Simulation summary

| Formula | System | Functional | Remark | E_rem, lowest value among the sites found, any ligands sourced from the surface [eV] |
|---|---|---|---|---|
| fluorinated wurtzite ZnO(0001) (5.6 bridging F/nm²) after adsorption of 5.5 HF/nm² | removal of one surface atom as ZnF2(g), 1.08 nm² surface cell | RPBE//r²SCAN+rVV10 | not checked against measurements; a rebuilt layer, which a real surface needn't reach; an upper bound; the polar slab has an unscreened field | 2.72 |